First-principles data

Experiment gives undoped ZnS (4H, P63mc) a band gap of 3.85 eV. Within DFT (PBE), As substituting for S (site 2 of 2) in 4H-ZnS (P63mc) (1 in 16) (remark: doubtful: the moment doesn't fit the electron count, so bands are partly filled on this k-mesh) is found to have a theoretical largest energy gap near the Fermi level of 1.544 eV and a theoretical gap between the highest occupied and lowest unoccupied levels of 0.000 eV.
Within DFT (PBE), the (001) surface of CoP (Pnma) (8.2 Å film) (remark: doubtful: it includes the strain energy of another functional's geometry) is found to have a surface energy σ of 1.8 J m-2.
Within HSE06@PBE, Cd4S2SeTe (010) (Cm) (4.3 Å film) is found to have an electron affinity (EA) of 3.4 eV.
Within HSE06 hybrid DFT, V_O^0 (site 4 of 10) in Lu4AlNbO10 (Cc) (32-atom cell) is found to have a theoretical largest energy gap near the Fermi level of 2.926 eV and a theoretical gap between the highest occupied and lowest unoccupied levels of 1.655 eV.
ordered In0.5Al0.5N (010) (Pna2_1) (16.6 Å film) was studied in PBE+D3, where its electron affinity (EA) equals 4.2 eV.
CV2 (10-10) (P-3m1) (9.9 Å film) was studied in DFT (PBE) (remark: doubtful: it includes the strain energy of another functional's geometry), where its surface energy σ equals 3.4 J m-2.
In the lab, AgInS2 (I-42d) shows a band gap of 1.9 eV (chalcopyrite, direct, at unspecified low temperature, electroreflectance). chalcopyrite AgInS2 was studied in DFT (PBEsol), where its theoretical largest energy gap near the Fermi level equals 0.264 eV and its theoretical gap between the highest occupied and lowest unoccupied levels equals 0.264 eV.
Within DFT (PBE), Hf6C5 (C2/m) is found to have a N(E) within ~0.4 eV of E_F of 0.230 states/eV per atom.
Within DFT (PBEsol), Sc_Y in YNbO4 (P2/c) (1 in 4) is found to have a lattice parameter a of 5.048 Å, a b-axis lattice constant of 5.356 Å, a lattice parameter c of 5.227 Å, a mean dopant–neighbour distance over the 8 closest atoms of 2.268 Å and a relative variation of the volume per atom of -2.458 %.
Al5PAs3Sb (010) (Imm2) (8.2 Å film) was studied in HSE06 hybrid DFT, where its theoretical energy gap equals 1.4 eV.
Within DFT-LDA, ThCr2Si2-type YIr2Si2 (100) (6.0 Å film) is found to have a workfunction of 4.7 eV.
Within DFT-LDA, L10 AgPd is found to have a N(E) within ~0.4 eV of E_F of 0.521 states/eV per atom, a Voigt–Reuss–Hill shear modulus of 51.80 GPa, a polycrystalline Young's modulus (Hill) of 141.6 GPa, a highest zone-center phonon frequency of the computed cell of 222.5 1/cm, an alloy formation energy referenced to the Fm-3m phases of silver and palladium of -24.35 meV atom⁻¹ and a polycrystalline Poisson's ratio ν (Hill average) of 0.367.